Computed values

With r²SCAN, we obtain for BiSbO4 (P2/c) a shear modulus of elasticity of 61 GPa and a Young's modulus of 159 GPa.